Simulation summary

Nb$_3$Rh$_2$B$_4$ (010) surface [Immm, no. 71]
functional: RPBE
remark: on (010), C next to Rh, O to Nb
RPBE dissociative adsorption energy of CO$_2$ (adjacent fragments): -0.60 eV

CdZn$_3$In$_2$Al$_2$As$_4$S$_4$ [P1, no. 1]
functional: DFT (LDA)
calculated direct band gap: 1.19 eV

CrW$_2$N$_3$ (112) surface [Cmcm, no. 63]
functional: DFT (r2SCAN)
γ$_{surf}$: 2.23 J/m2

KNbTeO$_6$ [Ima2, no. 46]
functional: DFT (r2SCAN)
E$_{form}$: -2.06 eV per atom

CsCl-type HfRh (210) surface
functional: DFT (r2SCAN)
work function Φ: 3.80 eV

MnAl$_7$Nb$_8$O$_{31}$F [Pm, no. 6]
functional: DFT (r2SCAN)
crystal density: 4.34 g/cm3
E$_{hull}$ (compound itself excluded from the hull): 28 meV/atom
cohesive energy per atom: 6.55 eV per atom

Na$_2$Sr$_5$Ca$_4$Sn$_3$O$_4$ [Cmmm, no. 65]
functional: r²SCAN+rVV10
modulus of elasticity in shear: 40 GPa
Young's modulus: 94 GPa

GaAl$_3$Sb$_4$ (100) surface [Pmn2$_1$, no. 31]
functional: r²SCAN+rVV10
γ$_{surf}$: 0.67 J/m2

Ti2Al2N [P-3m1]
functional: DFT (r2SCAN)
E$_{form}$: -0.97 eV per atom

Tm$_2$YSiO$_5$N [Cmc2$_1$, no. 36]
functional: DD-RSH-CAM
remark: 4f levels left out
calculated DD-RSH-CAM minimum direct gap minus fundamental gap: 0.02 eV

La$_{12}$BiNb$_3$O$_{28}$ [Pm, no. 6]
functional: hybrid DFT (HSE06)
calculated band gap with SOC: 3.80 eV
E$_{hull}$ (compound itself excluded from the hull): 4 meV/atom

Sr$_9$YV$_6$O$_{26}$ [Pm, no. 6]
functional: r²SCAN+U
remark: the magnetic order is undecided
maximum local magnetic moment: 0.86 μ_B
magnetization: 0.02 T
FM stabilisation energy against the most favourable competing order: 0.0 meV per magnetic atom

V$_3$Te$_2$Br$_4$ (0001) surface [P-3m1, no. 164]
functional: r²SCAN+rVV10
γ$_{surf}$: 0.12 J/m2

K4Zn4H6Te3 [Cmc21]
functional: r²SCAN+rVV10
calculated electronic band gap: 2.02 eV

CaSn$_3$F$_{12}$ [P2$_1$, no. 4]
functional: DFT (r2SCAN)
crystal density: 3.83 g/cm3
E$_{hull}$ (compound itself excluded from the hull): 8 meV/atom
cohesive energy per atom: 4.36 eV per atom

NaSr$_4$Ca$_{10}$B$_5$N$_{15}$ [P4/m, no. 83]
functional: DFT (r2SCAN)
modulus of elasticity in shear: 17 GPa
Young's modulus: 47 GPa